compound, symmetry, functional, remark, mixing energy relative to Na2Pd3Se4 and Na2Ni3Se4 in the Fmmm structure [meV/atom]
Pd2NiNa2Se4, "Fmmm, #69", WC, doubtful: it includes the strain energy of another functional's geometry, -0.387